Simulation summary

When the etch step *Sr + *OH + HCl(g) → *Sr-Cl + H2O(g) (HCl turning OH into H2O, with its Cl going to Sr; once the site has reacted with 1 HCl) on (001)-oriented tetragonal SrTiO₃ with a clean SrO-terminated surface (1.21 nm² cell) is calculated with r²SCAN+rVV10 (remark: not checked against measurements; a barrierless path may exist; a higher saddle may lie on the way; the saddle covers only a later part of the step), the ΔE‡ relative to the adsorbed state is 0.26 eV, the TS energy relative to separated reactants is -0.46 eV and the overall energy barrier, desorption included (largest energy rise from any state to any later state) is 1.10 eV.